Calculated properties

Formula & Space group & Functional & Remark & Formation energy per atom [eV per atom] & measured \\
\hline
rhombohedral Zn$_5$SeTe$_4$ & No. 166 & optB86b-vdW & doubtful: it includes the strain energy of another functional's geometry & -0.22 & - \\
cubic Rb$_2$AgAlBr$_6$ & No. 225 & SevenNet-l3i5 (machine-learned potential) & - & -1.30 & - \\
cubic CoGeSi & No. 216 & HSE06 & doubtful: it includes the strain energy of another functional's geometry & -0.10 & - \\
monoclinic CsGaTe$_2$ & No. 15 & r2SCAN & - & -0.89 & - \\
monoclinic LiPS & No. 11 & HSE06 & doubtful: it includes the strain energy of another functional's geometry & -0.71 & - \\
hexagonal HfVCS & No. 187 & PET-MAD-S 1.6 (machine-learned potential) & - & -1.17 & - \\
tetragonal Cs$_2$MgI$_4$ & No. 139 & r2SCAN+D3(BJ) & - & -1.78 & - \\
monoclinic strontium orthosilicate & No. 11 & PBEsol+D3(BJ) & doubtful: it includes the strain energy of another functional's geometry & -3.09 & Sr2SiO4 (orthorhombic, Pnma): formation enthalpy -2305 kJ/mol, or -3.413 eV/atom (298 K) \\
monoclinic K₂Li₄LaAcAs₄ & #12 & HSE06 & - & -1.05 & - \\
hexagonal CsRbNaP & No. 186 & AM05 & - & -0.31 & - \\
MoPt2Cu & P4/mmm & r2SCAN & - & -0.31 & - \\
orthorhombic Sc$_4$Ag$_4$Al$_3$Ga & No. 44 & HSE06 & - & -0.43 & - \\
tetragonal CaZn$_2$GaSi & No. 119 & PBEsol & - & -0.30 & - \\
hexagonal SrCuSi & No. 194 & PET-OMAD-S (machine-learned potential) & - & -0.35 & - \\
trigonal Nb$_2$TiSiC$_4$ & No. 156 & OFR2 & - & -0.11 & - \\
tetragonal TaCuPtPd & No. 119 & r2SCAN & - & -0.40 & - \\
Al2Sc3N5 & C2/m & PET-MAD-S 1.6 (machine-learned potential) & - & -1.84 & - \\
rhombohedral V$_4$Si$_3$Ge & No. 146 & SCAN & doubtful: it includes the strain energy of another functional's geometry & -0.40 & - \\
SrBiBS4 & C2/m & PBEsol & - & -0.93 & - \\
trigonal Sn$_2$GeSi$_5$ & No. 156 & PBEsol & - & 0.14 & - \\
orthorhombic Rh$_3$Ag & No. 65 & N12 & - & 0.24 & - \\
trigonal Si$_5$Ge & No. 156 & PET-OMAD-S (machine-learned potential) & - & 0.01 & - \\
orthorhombic Ti$_2$VC$_3$ & No. 71 & LDA & - & -0.79 & - \\
rhombohedral V$_2$GeO & No. 160 & PBEsol & - & -0.99 & - \\